First-principles data

* La<sub>3</sub>BiO<sub>7</sub> (Cmcm): DFT-r2SCAN formation energy -2.93 eV per atom
* Ba<sub>7</sub>Sr<sub>8</sub>LuO<sub>2</sub>(O<sub>2</sub>)<sub>15</sub> (P1): r²SCAN0 (remark: the magnetic order is undecided) largest atomic moment 0.62 μB, magnetisation 0.02 T
* lithium scandate (LiScO<sub>2</sub>) (R-3m), (10-14) facet: DFT-r2SCAN surface energy 0.96 J/m²
* La3Pd4Ge4 (Immm): DFT-r2SCAN mean energy of a set of vacancies 1.63 eV
* SrYBiSe<sub>4</sub> (P2/m): r²SCAN+rVV10 density 5.50 g/cm³, cohesive energy 4.41 eV/atom
* ordered TiGe<sub>0.5</sub>Si<sub>0.5</sub> (P2<sub>1</sub>/m): DFT-r2SCAN density 5.31 g/cm³, energy above competing phases 15 meV/atom, cohesive energy 5.18 eV/atom, states at Fermi level 0.24 per eV per atom
* D019 Ni<sub>3</sub>In: DFT-r2SCAN shear modulus 65 GPa, Young's modulus 173 GPa
* GaV<sub>3</sub>N<sub>2</sub> (P6<sub>3</sub>/mmc): DFT-r2SCAN magnetic moment 0.00 μB per atom
* Mg2HgCdS4 (I-42m): r²SCAN+rVV10 volume 23.8 Å³ per atom
* Zr<sub>7</sub>In<sub>3</sub>N<sub>2</sub> (Cmmm), neutral indium vacancy (VIn): DFT-PBEsol change of the net moment by a vacancy 0.00 μB
* (201) Ba<sub>4</sub>OF<sub>6</sub> surface (P4<sub>2</sub>/nmc): DFT-r2SCAN ionization energy 4.29 eV
* zinc-blende indium phosphide (F-43m): the study of doping limits (r²SCAN+rVV10, against HSE06's band edges) p-type doping limit above the valence-band top -0.44 eV, n-type doping limit below the conduction-band bottom -0.85 eV, lower doping limit -0.85 eV
* nickel tellurite (NiTeO<sub>3</sub>) (Pnma), (001) facet: the study of adsorption in HSE06+D4 (starting from r²SCAN's structures) adsorption energy of H by HSE06+D4 0.65 eV
* PdCrSbO<sub>6</sub> (P4<sub>2</sub>nm): DFT-r2SCAN computed band gap 0.46 eV
* Cr3Si-type trimolybdenum silicide: r²SCAN+rVV10 bulk modulus 270 GPa
* Ag2Ga2Te3Se (C2): DFT-HSE06 computed band gap 1.26 eV
* ordered Ge<sub>0.25</sub>Si<sub>0.75</sub> (P-4m2), zinc interstitial (Zn<sub>i</sub>): the study of a defect (r²SCAN, against HSE06's band edges) defect's formation energy in mid-gap, under the growth that favours it 2.28 eV, interstitial's formation energy in mid-gap, from its element 2.28 eV
* La<sub>16</sub>MnO<sub>16</sub>Se<sub>3</sub>S<sub>8</sub> (Fmm2): DFT-r2SCAN volume 20.5 Å³ per atom
* Sn<sub>2</sub>MoO<sub>6</sub> (P4<sub>2</sub>/mnm): DFT-r2SCAN density 6.65 g/cm³, energy above competing phases 65 meV/atom, cohesive energy 5.13 eV/atom
* Gd2Hf2O7 (Fd-3m), interstitial He: DFT-r2SCAN binding energy of one added He atom -1.04 eV, volume that one added He atom takes up 3.2 Å³, change of the cell's net moment with one He atom added 0.00 μB
* LiPtBi (F-43m), neutral platinum vacancy (VPt), platinum chemical potential at its upper limit: DFT-r2SCAN formation energy 0.85 eV
* HfAg (P4/nmm): DFT-r2SCAN density 12.31 g/cm³, energy above competing phases -31 meV/atom, cohesive energy 4.73 eV/atom, states at Fermi level 0.53 per eV per atom
* W<sub>7</sub>Mo<sub>24</sub>Ge (Fm-3m): DFT-r2SCAN magnetic moment 0.00 μB per atom
* calcium orthotellurate (Ca<sub>3</sub>TeO<sub>6</sub>) (P2<sub>1</sub>/c): HSE06+D3 magnetic moment 0.00 μB per atom
* (211) Ti<sub>6</sub>InBi surface (Pm-3): DFT-r2SCAN surface energy 1.60 J/m²
* (100) RbNa<sub>2</sub>SbSe<sub>4</sub> surface (I-42m): DFT-r2SCAN ionization energy 6.00 eV
* Sc2SiAs (Cmcm), (101) surface: DFT-r2SCAN surface energy 0.95 J/m²
* Ti<sub>2</sub>NCl<sub>2</sub> MXene: DFT-r2SCAN formation energy -1.89 eV per atom
* (0001) NaScS<sub>2</sub> surface (P6<sub>3</sub>/mmc): DFT-r2SCAN (remark: may be polar) surface energy 1.42 J/m²
* MgV2O6 (P-1), (110) surface, on: cation: DFT-r2SCAN adsorption energy of CO on a metal or metalloid ion -0.49 eV, adsorption energy of H2O on a metal or metalloid ion -1.29 eV, adsorption energy of CO on a metal or metalloid ion less that of H2O 0.80 eV
* MgHg<sub>2</sub>S<sub>3</sub> (Imm2), beryllium interstitial (Be<sub>i</sub>): the study of a defect (r²SCAN+rVV10, against HSE06's band edges) defect's formation energy in mid-gap, under the growth that favours it 0.89 eV, interstitial's formation energy in mid-gap, from its element -1.10 eV
* Pb27CuSn8Te36 (Pm): r²SCAN+rVV10 bulk modulus 39 GPa